compound & space group & case & theory & result \\
\hline
ZrTi$_2$O$_6$ & P1, #1 & (113) surface & r2SCAN & specific surface energy 1.18 J m⁻² \\
TiMo3 & Immm & - & r2SCAN & mass density 8.93 g cm⁻³; decomposition energy (negative if stable) 7 meV atom⁻¹; atomization energy per atom 5.53 eV/atom; density of states at the Fermi level 0.63 per eV per atom \\
ScPd5Sn & P4/mmm & - & r2SCAN & magnetic moment per atom 0.00 μB per atom \\
Cu$_2$ZnSiO$_4$ & Pc, #7 & - & r2SCAN & magnetic moment per atom 0.00 μB per atom \\
AgFeV$_2$O$_7$ & P-1, #2 & - & r²SCAN+U & shear modulus of elasticity 37 GPa; E-modulus 97 GPa \\
LaPdSbO$_6$ & P312, #149 & - & HSE06 & calculated direct gap E$_g$^dir 3.56 eV; calculated E$_g$^SOC 3.50 eV \\
Mg2RhGe & P63/mmc & - & r2SCAN & crystal elongation from the Wulff construction 1; particle flatness (Wulff model) 1.32; proportion of the equilibrium particle surface occupied by the dominant facet type 29.9 %; average surface energy of the equilibrium crystal shape 1.15 J m⁻²; nanoparticle formation energy (size 5 nm) -0.360 eV/atom; Wadell sphericity of the Wulff polyhedron 0.94 \\
Hf2S & C2/m & - & r2SCAN & K$_0$ 101 GPa \\
W$_8$Cr & R-3, #148 & - & r2SCAN & volume per atom 15.5 Å^3/atom \\
Li4LaPd2 & P42/mnm & (210) surface & r2SCAN & specific surface energy 0.74 J m⁻² \\
Bi2TiO5 & Cmc21 & - & PBEsol & magnetic moment per atom 0.00 μB per atom \\
Ca$_7$Ge$_6$ & Pnma, #62 & - & r2SCAN & K$_0$ 46 GPa \\
Ac$_2$Al$_3$Si & Pmm2, #25 & - & r2SCAN & volume per atom 26.6 Å^3/atom \\
Ti$_3$MoC$_3$ & Cmcm, #63 & C$_\text{i}$ & r2SCAN & C binding energy (one added atom) 1.08 eV; relaxation volume of one C interstitial 3.5 Å³; net cell magnetic moment change ΔM for one added C atom 0.00 Bohr magnetons \\
A15 Mo3Ge & Pm-3n & (100) surface & r2SCAN & specific surface energy 2.48 J m⁻² \\
Sc$_5$ZrN$_6$ & C2/m, #12 & - & r2SCAN & mass density 4.83 g cm⁻³; decomposition energy (negative if stable) -8 meV atom⁻¹; atomization energy per atom 6.72 eV/atom; density of states at the Fermi level 0.13 per eV per atom \\